Computed values

When GaIn2N3 [Cm, No. 8] (-2.4% strain applied along the [001] axis) is calculated with GGA-PBE, the strain energy per atom is 4.124 meV per atom and the uniaxial stress σ (positive in tension) is -3.724 GPa. We ran GGA-PBE on GeO6Si2 [C2, No. 5] (-2% strain applied along the [100] axis) and found that its V/N is 13.5 A^3/atom. We ran SevenNet-l3i5 (machine-learned potential) on BaCoNiO5Sr [Pmmm, No. 47] (ε_biax = -4.5% in the (100) plane) and found that its V/N is 12.8 A^3/atom. When Bi2Pt [P31m, No. 157] is calculated with GGA-PBEsol, the mean density of states in a window of roughly ±0.2 eV centred on E_F is 0.387 states/eV per atom and the total energy with respect to the Pa-3 structure is 10.75 meV per atom.